InGaZnO₄ in the amorphous phase, Zn atom (neighbours O at 1.95, 1.97 and 2.00 Å; H at 1.63 Å; nearest metal Ga at 2.83 Å; 1.63 Å from the defect) at an O vacancy holding two H (charge 0; as two H on metals; the missing O was bonded to 1 In, 1 Ga and 1 Zn; nearest metals Ga at 1.8 Å, Zn at 2.2 Å, In at 2.3 Å, Zn at 2.8 Å and Ga at 3.6 Å) by r2SCAN meta-GGA (remark: not checked against measurements; a learned potential made the glass; includes a lasting rearrangement of the glass; with the core hole its sign may differ) → initial-state contribution to the Zn 1s binding energy shift from the average over Zn atoms in the defect-free film 0.57 eV, ΔEB(Zn 1s, initial state) with respect to the same site in the defect-free cell 0.12 eV